Calculated properties

crystal & space group & system & method & remark & surface energy per unit area [J/m2] \\
\hline
sodium barium thorium fluoride Na$_{3}$Ba$_{2}$Th$_{3}$F$_{18}$ & Cm & (021) face & r2SCAN+rVV10 & may be polar & 0.6 \\
intermetallic Zr$_{5}$AgIn$_{2}$ & I4/mcm & (111) face & r2SCAN meta-GGA & - & 1.6 \\